Calculated properties

Calculations on YZrSbO6 [P-31c, #163] with r²SCAN yield an electron mass (in the ab plane) of 0.86 m_e and an electron mass (along c) of 2.4 m_e.
With r²SCAN, we obtain for Ca2AgGa7 [P-4m2, #115] a colour CIELAB (L*) of 81, a colour CIELAB (a*) of 0.00, a colour CIELAB (b*) of -3 and a colour CIELAB (C*) of 3.
With r²SCAN, we obtain for Nb2O3 [R-3, #148] a bulk over shear modulus of 2.19, a longitudinal sound speed of 6.62 km/s, a transverse sound speed of 3.52 km/s, a mean sound speed of 3.94 km/s, a Debye temperature of 490 K and a minimum lattice thermal conductivity of 1.3 W/(m K).
Calculations on Zr2OsPtBi2 [I-42d, #122] with r²SCAN yield an electrons per atom (filled shells, Zr 4d) of 3.0, a band centre from the valence band top (filled shells, Zr 4d) of -2.01 eV, an electrons per atom (filled shells, Os 5d) of 7.3, a band centre from the valence band top (filled shells, Os 5d) of -1.86 eV, an electrons per atom (filled shells, Pt 5d) of 9.0 and a band centre from the valence band top (filled shells, Pt 5d) of -3.82 eV.
With r²SCAN, we obtain for Fe6GaAl [Cmmm] a magnetic moment of 1.8 μB/atom.
Calculations on CaIr4Sn6 [I-42m, #121] with r²SCAN yield a unscreened plasma energy of free electrons of 2.96 eV, a least unscreened plasma energy over polarisations of 1.74 eV, a lowest plasmon of 16.25 eV, a sunlight absorbed by an opaque piece of 56 %, a daylight through a 10 nm film of 24 % and a width of hyperbolic range of 0.28 eV.
With r²SCAN, we obtain for LiBa2CoH6 [P-3m1, #164] a formation energy of -0.5 eV/atom.
With r²SCAN, we obtain for Ti2WSi2 [P4/mbm, #127] a mean interband ε2 from 800 to 2500 nm of 42.
Calculations on Sr2Y2Si2O [I4/mmm] with r²SCAN yield a mean Bader charge (Sr) of 1.37 e, a mean Bader charge (Y) of 1.70 e, a mean Bader charge (Si) of -2.31 e and a mean Bader charge (O) of -1.52 e.
With r2SCAN+rVV10, we obtain for C7H8Cu2N16 [P-1, #2] a formation energy of 0.3 eV/atom.
With r2SCAN+U, we obtain for ZnNi2WO6 [R3, #146] a sizes of spin moments (with spin-orbit coupling, Ni) of 1.67 μB.
Calculations on Sc2Au4ZnAl [R-3m, #166] with r²SCAN yield an absorption of a small sphere in water (400 to 700 nm) of 26 μm²/μm³ and an absorption of a small sphere in water (700 to 1350 nm) of 3.4 μm²/μm³.
With r²SCAN, we obtain for Ba2SrRhO6 [C2/m, #12] a bulk over shear modulus of 4.18, a longitudinal sound speed of 4.91 km/s, a transverse sound speed of 2.09 km/s, a mean sound speed of 2.36 km/s, a Debye temperature of 282 K and a minimum lattice thermal conductivity of 0.81 W/(m K).
With r²SCAN, we obtain for Hf5Co6Al [Immm, #71] a nearest neighbours (Hf–Co) of 2.64 Å and a nearest neighbours (Co–Al) of 2.71 Å.
With r2SCAN+rVV10, we obtain for C17H16INO2 [P21, #4] a mean Bader basin volume (C) of 10.4 Å³, a mean Bader basin volume (H) of 6.5 Å³, a mean Bader basin volume (O) of 16.1 Å³, a mean Bader basin volume (N) of 14.2 Å³ and a mean Bader basin volume (I) of 49.0 Å³.
With r²SCAN, we obtain for Ag2TeSe3 [Immm] a plasma frequency of 3.22 eV, a rms Fermi velocity of 6.10 ×10⁵ m/s, a resistivity times mean free path of 31.2 ×10⁻¹⁶ Ω m², a lowest plasma frequency of 2.70 eV, a highest plasma frequency of 3.93 eV and a resistivity times mean free path along best axis of 24.4 ×10⁻¹⁶ Ω m².
With r²SCAN, we obtain for Ba6PdAg2Au [P21/c, #14] a mean Bader basin volume (Ba) of 37.6 Å³, a mean Bader basin volume (Pd) of 43.0 Å³, a mean Bader basin volume (Ag) of 53.9 Å³ and a mean Bader basin volume (Au) of 46.8 Å³.
With r²SCAN, we obtain for U2PtSi2 [C2/m, #12] a plasma frequency of 1.38 eV, a rms Fermi velocity of 1.29 ×10⁵ m/s, a resistivity times mean free path of 36.4 ×10⁻¹⁶ Ω m², a lowest plasma frequency of 1.28 eV, a highest plasma frequency of 1.50 eV and a resistivity times mean free path along best axis of 31.7 ×10⁻¹⁶ Ω m².
With r²SCAN, we obtain for Ca2MgZnN [P4/mmm, #123] a unscreened plasma energy of free electrons of 3.24 eV, a lowest plasmon of 9.31 eV, a sunlight absorbed by an opaque piece of 47 %, a daylight through a 10 nm film of 64 % and a mean interband ε2 from 800 to 2500 nm of 22.
With r2SCAN+rVV10 shifted to the HSE06 gap, we obtain for TlYS2 [R-3m] a calculated onset above band gap of 1.23 eV, an onset of direct absorption at 10 per μm of 3.71 eV, a direct absorption at 589 nm of 0.00 per μm and an efficiency of an ideal solar cell 0.5 μm thick by direct absorption of 1.3 %.
With r2SCAN+U, we obtain for Cs2NpO2(SO4)2 [P21/c, #14] a formation energy of -2.2 eV/atom.
Calculations on Hf2IrPt5 [Pbam, #55] with r²SCAN yield a field gradient Vzz (Hf) of -1.05 ×10²¹ V/m², a field gradient's asymmetry (Hf) of 0.82, a quadrupole coupling size (Hf) of 85.5 MHz and a highest NQR line (Hf) of 17.0 MHz.
Calculations on C8H16CuN8Pt [P-1, #2] with r2SCAN+rVV10 yield an elastic constant (C45) of 1.4 GPa, an elastic constant (C46) of -0.2 GPa and an elastic constant (C56) of -2.0 GPa.
Calculations on Sr2PdInO6 [P21/c, #14] with r²SCAN yield a site moments (Pd) of 0.28 μB.